transition-state theory on r2SCAN+rVV10 gives the reaction [C4H10O2Si]H* + Hf(NMe2)4 → [C4H10O2Si]Hf(NMe2)3* + HNMe2 (Hf(NMe2)4 = tetrakis(dimethylamido)hafnium) at a full inhibitor layer of butyltrihydroxysilane (bound by Si(nBu)(OH)3 + H* → SiC4H11O2* + H2O; 2.8 per nm²), less one molecule per cell, on amorphous SiO2 with 4.1 OH/nm² (1.45 nm² cell, gas at 10 Pa) (remark: not checked against measurements; from a constrained structure, not a true saddle; one patch of a glass that a learned potential made; the slab has a lower form; with estimated vibrations) a log10 of the site-normalized net reaction rate in s⁻¹ at 150 °C, with competing channels neglected of 4.1, a log10 of the site-normalized net reaction rate in s⁻¹ at 250 °C, with competing channels neglected of 3.8 and a log10 of the site-normalized net reaction rate in s⁻¹ at 350 °C, with competing channels neglected of 2.6.